Simulation summary

Cs1 Nb1 Se6 W2 (space group No. 189) | r2SCAN+rVV10 | density: 6.51 g/cm³ | energy above competing phases: -25 meV/atom | cohesive energy: 4.95 eV/atom
inverse spinel Mg2TiO4 (space group Imma) | r2SCAN+U | volume: 11 Å³/atom
Al2 Li1 Ti1 (space group No. 123) | DFT (r2SCAN) | net magnetic moment: 0.0 μB/atom
Rb2SnCl6 (space group Fm-3m) | r2SCAN+rVV10 | bulk modulus: 18 GPa